Simulation summary

According to PBEsol, the MgInBi(110) surface (F-43m) (7.4 Å thin film) has a surface energy σ of 0.52 J m⁻². At the r²SCAN level, the Sr2Au(001) surface (Pnnm) (9.0 Å thin film) shows an average nearest-neighbor distance of 3.073 angstrom, a vertical distance between the film's topmost and bottommost nuclei of 6.719 angstrom and a smallest interatomic separation of 3.050 angstrom. According to r²SCANh, a Cl_F center (3-fold site) in β2-Na2ThF6 (1 of 18 replaced) has a calculated largest spacing between adjacent energy levels near the Fermi level of 7.395 eV and a calculated E_LUMO − E_HOMO of 7.395 eV. At the MVS level, the WSnS3Te(010) surface (Imm2) (8.7 Å thin film) shows a calculated lowest direct band-gap energy E_dir of 0.579 eV.